[r2SCAN+rVV10 shifted to the HSE06 gap] RbLiMgPo2 (space group I-4m2, tetragonal): calculated absorption onset relative to the band gap = 0.18 eV, photon energy hν at the 10 per micron onset of direct absorption = 3.27 eV, α at 589 nm (direct transitions only) = 0.29 per μm, ideal solar conversion efficiency of a 0.5 micron thick PV cell without phonon-assisted absorption = 17.3 %